Task: estimate the TPSS result for PtPd in I4_1/amd.
Answer: density of states N(E) averaged over approximately EF ± 0.2 eV 1.936 states/eV per atom, mean Fermi velocity ⟨vF⟩ 2.832 10⁵ m/s and total energy with respect to the CuPt structure type 14.14 meV/atom